Simulation summary

compound	space group	method	remark	result
PbTiO2S	Amm2	CHGNet 0.3.0 (machine-learned potential)	-	volume 17 Å³/atom
Ba4ZrO6 (barium zirconium oxide)	R-3c, rhombohedral	DFT (PBEsol)	-	volume 18 Å³/atom
intermetallic CoCu2Al	P2/m, monoclinic	DFT (PBE)	-	energy of formation -0.1 eV/atom
CrTiCN	R3m	DFT (PBEsol)	not the ground state	net moment 0.4 μB/atom